Computed values

amorphous gallium zinc oxide with an atomic Ga:Zn ratio of 1:1, Ga atom (with a share of the trapped electrons; neighbours O at 1.85, 1.87 and 1.93 Å; nearest metal Ga at 2.38 Å; 4.27 Å from the defect) at interstitial H (charge -1; as a hydroxyl; nearest metals Ga at 2.2 Å, Ga at 2.4 Å, Zn at 2.4 Å, Zn at 2.6 Å and Zn at 2.7 Å) | LAK ΔSCF on r2SCAN geometries (remark: not checked against measurements; a learned potential made the glass; metals trap two of the electrons, and in HSE06 such forms are almost never as stable as charge +1; includes a lasting rearrangement of the glass; without the cell's charged background, about 0.2 eV higher per unit of positive charge) | Ga 2p XPS binding energy shift vs. the mean over Ga atoms in the defect-free film -0.33 eV
rs-Al0.75Sc0.25N with 2.08 cation% B, stress-free, one quasi-random Al35Sc12BN48 cell | r2SCAN+rVV10 | ECN of Al 5.8 | d_mean(Al), bond length 2.051 Å | ECN of Sc 5.9 | d_mean(Sc), bond length 2.154 Å | ECN of B 3.0 | d_mean(B), bond length 1.502 Å
zinc blende ZnS, N on the S site (N(S)), in its lowest form at each charge | HSE06 (remark: not checked against measurements) | ΔE^f (q = 0, hydrostatic, ΔV/V0 = -1.5%) -60 meV | ΔE^f (q = 0, hydrostatic, ΔV/V0 = +1.5%) 51 meV | ΔEf at -2% biaxial strain in the (001) plane, lowest-energy defect orientation, q = 0 -75 meV | ΔEf at +2% biaxial strain in the (001) plane, lowest-energy defect orientation, q = 0 49 meV | E_form(ε = -1%) − E_form(ε = 0), uniaxial σ ∥ [110], q = 0, lowest-energy orientation -25 meV | E_form(ε = +1%) − E_form(ε = 0), uniaxial σ ∥ [110], q = 0, lowest-energy orientation 2 meV
α-cristobalite SiO2(101) with 4.9 single silanols per nm², O atom (in C4H10AlO4; bonded to C and O; accepting an H bond from O) of the adsorbed product of the step O-AlMe(OiPr)* + O3 → O-Al(OiPr)(OOOMe)* (earlier: AlMe2(OiPr) monomer binds at O-H and loses Me as CH4), coverage 0.61 per nm² | r2SCAN ΔSCF on r2SCAN+rVV10 geometries (remark: not checked against measurements; the product may have lower forms) | O 1s core-level shift in the initial-state approximation (referenced to O bonded to O in gas-phase O3) -0.24 eV
monoclinic HfO2 in P21/c, vacancy of O next to a vacancy of O, charge -3, spin 1/2, on the O site with 4 Hf at a mean 2.20 Å and the O site with 4 Hf at a mean 2.20 Å, about Ci symmetry, nucleus: Hf with 6 O at 2.07 to 2.28 Å, with the most spin, mean of 2 alike | HSE06 (remark: hardly checked against measurements for such a metal; the orbital term is left out, and may be large; the isotropic part lacks core polarization) | Hf-177 isotropic HFCC -11.6 MHz | b(¹⁷⁷Hf) in A∥ = a + 2b -3.63 MHz
2H-AlN | r2SCAN | a-axis lattice constant 3.105 Å | unit-cell parameter c 4.976 Å; vs observed: a = 3.112, c = 4.982 Å (wurtzite)
interstitial O in a stack of amorphous HfO2 between TiN(001) electrodes, 1.7 Å from the electrode's outer plane at interface 1, 8.6×10¹³ per cm² | PBEsol (remark: one site in one model; the defect moves or rebonds away from this site; includes a wider rearrangement of the stack; not checked against measurements) | defect formation energy for electrons exchanged with the electrode Fermi level, with respect to O2 molecules -3.76 eV
Ta in Im-3m, No. 229, vacancy-assisted diffusion of substitutional Ru on Ta sites, path: the lowest for long-range travel | PBEsol (remark: this method missed its lab check) | volume of migration, defined as +∂Em/∂p 1.6 Å3 | dE_m/dε for in-plane biaxial strain, (110) plane (ε > 0 in tension, min. over orientations) -35 meV/% | strain derivative of the migration barrier for biaxial strain in the (110) plane (tensile positive), maximum over orientations -6 meV/% | dE_m/dε (uniaxial stress ∥ [100], tensile ε > 0) -6 meV/%
bare CoSi2(111), ending in a Si-Co-Si trilayer, surface Si atom (bonded to 3 Co and Si, and to N of the adsorbate; level with the adsorbate-free surface's top heavy atom; one of 2 alike) beside intact adsorbed SiMe2(NMe2)2, coverage 0.91 per nm² | r2SCAN+rVV10 | shortest Si–Co bond length 2.28 Å | maximum Si–Co bond length 2.29 Å | bond distance R(Si–Si) 2.56 Å | Si–N bond length to the adsorbate 2.11 Å
freestanding 6-cation-layer (-201) slab cleaved from bulk C2/m β-Ga2O3, indexed on a 12.2 × 3.0 × 5.8 Å cell, 2×1 cell, with 1 NH3 taken up on each face per 45 Å² cell | one-shot HSE06 on r2SCAN+rVV10 orbitals and geometries (remark: not checked against measurements; sensitive to the arrangement of H) | ionisation energy change ΔIE from the bare film (bulk band-edge reference, two-face average) -2.93 eV
gas-phase reaction GaF3(PMe3) → GaF3 + PMe3 | a collision-limit estimate on CCSD(T)//PBE0-D3(BJ) (remark: not checked against measurements) | log10(k∞,max/s⁻¹) at 200 °C 0.3 | log10(k∞,max/s⁻¹) at 300 °C 3.3 | log10(k∞,max/s⁻¹) at 400 °C 5.5
O_i in a-In-Ga-Zn-O (In:Ga:Zn = 1:3:6), at a site where it rests at charge 0 as a peroxide ion, with O bonded to Ga at 1.93 Å, Ga at 1.95 Å, and O bonded to Zn at 1.97 Å, Zn at 2.05 Å | HSE06 (remark: a learned potential made the glass; not checked against measurements, and a related check on crystals missed; a single hole may be bound too weakly; one site in one model; includes a lasting rearrangement of the glass) | correlation energy U -0.24 eV